Simulation summary

Compound	Space group	Case	Theory	Remark	Result
ordered Hg0.5Zn0.5Te	P1	neutral Te monovacancy (VTe) (site 5 of 6), 24-atom simulation cell, with respect to the elemental phases	DFT-HSE06	-	defect formation enthalpy ΔHf 1.49 eV
AsS2	P21	Co dopant on a S site (CoS) (site 3 of 8), sublattice concentration 1/16	DFT (LDA)	doubtful: it includes the strain energy of another functional's geometry	substitutional energy 2.18 eV
MnNiSn	P63/mmc	-	DFT (LDA)	doubtful: it includes the strain energy of another functional's geometry	E_f 0.05 eV per atom
Sn3S4Se2	-	neutral Sn monovacancy (VSn) in a sheet, supercell of 36 atoms	MS-PBEl	doubtful	electron affinity 4.87 eV
Cr	Pm-3n	Lu at a substitutional site (LuCr) (14-fold site), 12.5% Lu-doped	DFT-HSE06	-	average DOS within approximately ±0.4 eV of the Fermi level 0.715 states/eV per atom
SrPtCuGa2	Cmme	Sn substituting for Ga (5-fold site), 1 in 12	BEEF-vdW	-	average DOS within approximately ±0.4 eV of the Fermi level 0.477 states/eV per atom
TaWMo2N4	C2	neutral N monovacancy (VN) (next to 3 Mo, 1 Ta and 2 W), 24-atom simulation cell, with respect to the elemental phases	mBEEF	doubtful: it includes the strain energy of another functional's geometry	defect formation enthalpy ΔHf 0.70 eV
Fr2Se	Fm-3m	-	DFT-HSE06	-	calculated energy gap 2.07 eV
FeNi5	Pmmm	(110) facet, film thickness 8.0 Å	DFT-PBEsol	-	net spin moment 0.98 μB per atom
Ru5Ni3	P-6m2	-	optB86b-vdW	-	average DOS within approximately ±0.4 eV of the Fermi level 1.224 states/eV per atom
MoSn5	I4/mcm	(100) facet, film thickness 10.7 Å	DFT-HSE06	doubtful: it includes the strain energy of another functional's geometry	surface energy per unit area 0.81 J/m²
Nb3CN2	Immm	neutral Nb monovacancy (VNb) (site 1 of 2), supercell of 30 atoms	DFT-r2SCAN	-	average outward relaxation of the first-neighbor shell around the defect 0.049 Å; largest host-atom relaxation distance 0.194 Å
Zr4N5	I4/m	(100) facet, film thickness 3.6 Å	DFT-r2SCAN	doubtful	electron work function 2.14 eV
LaPd9In2	P4/mmm	Mg dopant on an In site (MgIn), sublattice concentration 1/4	TM	-	average DOS within approximately ±0.4 eV of the Fermi level 0.704 states/eV per atom
TaMo3Ge4Si4	Pm	Ga dopant on a Si site (GaSi) (next to 3 Ge, 3 Mo, 2 Si and 1 Ta), 25% Ga-doped	r2SCAN+D3(BJ)-ATM	-	average DOS within approximately ±0.4 eV of the Fermi level 0.363 states/eV per atom
La2Pd4GeAs3	P-4m2	neutral Pd monovacancy (VPd) (site 3 of 3), 30-atom simulation cell, with respect to the elemental phases	MACE-MPA-0 (machine-learned potential)	-	defect formation enthalpy ΔHf 1.11 eV
Mg4Ta3MnN8	R-3m	F substituting for N (next to 3 Mg and 3 Ta), 1 in 16	DFT-HSE06	-	average DOS within approximately ±0.4 eV of the Fermi level 0.135 states/eV per atom; spin polarization near the Fermi level 18.75 %; total spin moment per cell 10.29 μ_B; largest atomic spin magnetic moment 4.236 μ_B
Ru2CoCuAl4	-	(110) thin film, ~8 Å thick	DFT-PBEsol	-	unit-cell parameter a 4.212 Å; b-axis lattice constant 11.43 Å; avg. NN distance rNN 2.476 Å; z_max − z_min of the atomic positions 6.473 Å
NbCoSi	F-43m	Fe dopant on a Co site (FeCo), sublattice concentration 1/16	DFT-HSE06	-	calculated E_LUMO − E_HOMO 0.000 eV
InGa3Se3S	-	Fe substituting for Ga (next to 1 In, 1 S and 2 Se) in a sheet, 1 in 12	DFT-r2SCAN	-	electron affinity 5.04 eV
Ti3Zn2Ga	P4/mmm	-	SevenNet-l3i5 (machine-learned potential)	-	E_f -0.34 eV per atom
SrHOI	P63mc	-	DFT-r2SCAN	-	orientationally averaged effective hole mass (harmonic average) 0.890 m_0
ZrIrGa2	Cmcm	Sc substituting for Zr, 1 in 8	DFT-PBEsol	-	average DOS within approximately ±0.4 eV of the Fermi level 0.494 states/eV per atom
hexagonal CdTe	-	(10-10) facet, film thickness 15.8 Å	r2SCAN+rVV10	doubtful: it includes the strain energy of another functional's geometry	surface energy per unit area 0.33 J/m²
Cd2Hg3ZnS6	P3m1	Cl dopant on a S site (ClS) (site 5 of 6), sublattice concentration 1/24	r2SCAN+D4	-	substitutional energy 0.25 eV
BaPdSi3	I4mm	(100) facet, film thickness 8.7 Å	DFT-HSE06	-	calculated energy gap 0.00 eV
HfZrTaS6	P312	neutral S monovacancy (VS), supercell of 27 atoms	r2SCAN+D3(BJ)	-	average outward relaxation of the first-neighbor shell around the defect 0.364 Å; largest host-atom relaxation distance 0.416 Å
La3Pd4Zn4	C2/m	Ga dopant on a Zn site (GaZn), sublattice concentration 1/12	DFT-HSE06	-	average DOS within approximately ±0.4 eV of the Fermi level 0.455 states/eV per atom
MoIrSi	Pnma	neutral Si monovacancy (VSi), supercell of 24 atoms	r2SCAN-L	-	average DOS within approximately ±0.4 eV of the Fermi level 0.672 states/eV per atom
Pd3AuSb8	R-3	(0001) facet, film thickness 3.8 Å	mBEEF	-	average DOS within approximately ±0.2 eV of the Fermi level 0.359 states/eV per atom
La2Pt6Zn	P-3m1	-	DFT-r2SCAN	-	unit-cell parameter a 5.674 Å; unit-cell edge length c 6.144 Å; calculated density 14.68 g/cm3; avg. NN distance rNN 2.658 Å; minimum distance between any two atoms 2.562 Å
SrLaCoH6	F-43m	(110) facet, film thickness 5.1 Å	DFT-HSE06	doubtful	calculated energy gap 0.52 eV